Computed values

We ran MACE-MPA-0 (machine-learned potential) on the hafnium titanium nitride HfTi2N3 (P-3m1, trigonal) and found that its c44 is 165.8 GPa, its ν_VRH is 0.254, its polycrystalline longitudinal sound velocity is 7.324 km s⁻¹, its aggregate shear-wave velocity VS is 4.206 km s⁻¹ and its Debye characteristic temperature from elastic data is 638.7 K.

When the (11-20) surface of CoNiSi4 (R-3m) (5.7 Å film) is calculated with PBEsol, the electron work function is 4.9 eV.

When the (001) surface of Rh-Sn compound RhSn (P2_13, cubic) (7.6 Å film) is calculated with LDA, the electron work function is 4.7 eV.

We ran GFN1-xTB (tight binding) on a Si_C× center in SnSi3CGe3 (R3m, rhombohedral) (32-atom cell) and found that its D(E) averaged from about 0.4 eV below to about 0.4 eV above EF is 0.181 states/eV per atom.

When a Va_Se× center in TiSeS (P-3m1, trigonal) (24-atom cell) is calculated with optB88-vdW (remark: doubtful), the D(E) averaged from about 0.4 eV below to about 0.4 eV above EF is 0.425 states/eV per atom.

We ran PW91 on the sodium lithium hydride NaLiH2 (P4/mmm, tetragonal) (remark: doubtful: it includes the strain energy of another functional's geometry) and found that its E_mix (ref. NaH and LiH, both Fm-3m) is 65.70 meV per atom.

We ran PBE on the (010) surface of Ta-W compound TaW2 (Fmmm, orthorhombic) (11.5 Å film) and found that its mean nearest-neighbour distance is 2.744 angstrom, its height difference between the highest and lowest nuclei in the film is 9.271 angstrom and its shortest interatomic distance is 2.699 angstrom.

When P substituting for Ge (site 5 of 7) in Ge7C (P3m1) (1 in 28) is calculated with SevenNet-0 (machine-learned potential) (remark: doubtful: it relaxed to a cell whose proportions differ from the given one's by over 8%), the ΔE_sub is -0.4 eV.